Calculated properties

Q: What does ωB97M-V//ωB97X-D3(BJ) give for the protolytic cleavage of a ligand from RuF5 by (CH3)2NNH2 yielding Ru(CH3N(CH3)NH)F4 and HF in the gas phase (remark: this method missed its lab check on transition metals' reaction enthalpies; spin-contaminated; a ground state's spin is unsure)?
A: The reaction enthalpy at 298 K is -203.2 kJ/mol, the Gibbs energy of reaction at 100 °C and 1 bar is -194.3 kJ/mol, the Gibbs energy of reaction at 200 °C and 1 bar is -191.2 kJ/mol, the Gibbs energy of reaction at 300 °C and 1 bar is -188.2 kJ/mol and the Gibbs energy of reaction at 400 °C and 1 bar is -185.2 kJ/mol.

Q: What does PBE0-D3(BJ)//ωB97X-D3(BJ) give for the gas-phase ligand exchange Rh(hfac)(CO)2 + SiH2I2 → RhI(CO)2 + SiH2IOC(CF3)(CHC(CF3)(O)) (hfac: hexafluoroacetylacetonate) (remark: not checked against measurements)?
A: The reaction enthalpy at 298 K is 74.0 kJ/mol.